Computed values

Compound  Case  Functional  Remark  Core-level Ir 4f7/2 binding energy (from the Fermi level, calibrated to one measured line) [eV]  Core-level Ir 4f7/2 binding-energy shift (relative to the substrate's own line) [eV]
bare Ir(111) surface  surface Ir atom (bonded to 9 Ir, and to C of the adsorbate; 0.1 Å above the adsorbate-free surface's top heavy atom; one of 2 alike) beside intact adsorbed RuCp2, surface coverage 0.98 nm⁻²  PBEsol ΔSCF on r²SCAN+rVV10 geometries  its lab check passed, but had no case like this; partly dissociated, with a bond stretched by over 18%; at best metastable, as a reacted form is lower  60.53  -0.28